Simulation summary

Formula  Space group  Case  Theory  Remark  Result
TiNbSi2As2  P4mm  neutral Si vacancy, 24-atom cell, from the pure elements  TM  doubtful: it includes the strain energy of another functional's geometry  formation energy 2.7 eV
intermetallic MgRu$_{2}$Al$_{3}$  -  (110) film, roughly 9 angstroms thick, using the ordered phase's crystallographic axes, outermost aluminum atoms replaced by gallium  rMS-RPBEl  -  work function φ 4.2 eV
titanium molybdenum selenide (TiMoSe$_{4}$)  Cm, no. 8  sheet, N = 4 layers  r²SCAN+D3(BJ)  -  DOS within ~0.2 eV of E$_{F}$ 0.527 states/eV per atom
Y2Pd5Si2  P4/mmm  Bi substituting for Si, 1 in 8  DFT (r2SCAN)  -  DOS within ~0.4 eV of E$_{F}$ 0.321 states/eV per atom
yttrium aluminum nitride (Y$_{3}$AlN)  Pm$\bar{3}$m, no. 221  gallium atom occupying an aluminum lattice site (Ga$_{Al}$), sublattice concentration 1/7  DFT (LDA)  -  DOS within ~0.4 eV of E$_{F}$ 0.386 states/eV per atom
Hf$_{3}$Zr$_{3}$C$_{4}$N$_{2}$  P$\bar{3}$m1, no. 164  boron atom occupying a nitrogen lattice site (B$_{N}$), sublattice concentration 1/6  MACE-MPA-0 (machine-learned potential)  -  energy of substitution 3.0 eV
intermetallic SrLaCo  Cmcm, no. 63  -  DFT (r2SCAN)  -  Debye temperature from elastic wave velocities 119.8 K
hafnium molybdenum germanide (HfMoGe)  Pnma, no. 62  (100) surface plane, slab thickness = 3.5 Å  DFT (r2SCAN)  -  work function φ 3.5 eV
intermetallic Ag$_{5}$Ga$_{4}$(100) surface  I4/mmm, no. 139  slab thickness = 9.9 Å  DFT (r2SCAN)  doubtful  DOS within ~0.2 eV of E$_{F}$ 0.275 states/eV per atom
Ta$_{2}$W$_{2}$C$_{3}$Si(010) surface  C2/m, no. 12  slab thickness = 4.6 Å  HSE12s  doubtful: it includes the strain energy of another functional's geometry  surface energy 2.7 J m⁻²
In7As2Sb5  C2/m  -  hybrid DFT (HSE06)  -  DOS within ~0.4 eV of E$_{F}$ 0.474 states/eV per atom
Sn$_{3}$PtSSe$_{7}$  P1, no. 1  -  evGW@r²SCAN  doubtful  computed largest energy gap near the Fermi level 0.801 eV; computed gap between the highest occupied and lowest unoccupied levels 0.801 eV
intermetallic La$_{2}$AgCu  -  (110) film, thickness of about 8 Å, with substitution of the outermost Ag by Au  hybrid DFT (HSE06)  doubtful  DOS within ~0.2 eV of E$_{F}$ 0.773 states/eV per atom
intermetallic YZn$_{3}$  -  (001) film, around 10 Å in thickness  TM  -  work function φ 3.3 eV
GeAs$_{2}$  -  sheet  HISS  -  ionization potential (IP) 5.9 eV
intermetallic MoRh$_{3}$Zn$_{2}$(110) surface  P4/mmm, no. 123  slab thickness = 8.0 Å  DFT-PBEsol  -  work function φ 4.8 eV